DFT results

Task: estimate the PBE+D3(BJ) result for V<sub>Si</sub><sup>0</sup> in tetragonal SnSiS<sub>4</sub> (P-4m2) (pure-element reservoirs, 24-atom supercell).
Answer: ΔE<sub>f</sub> 5.20 eV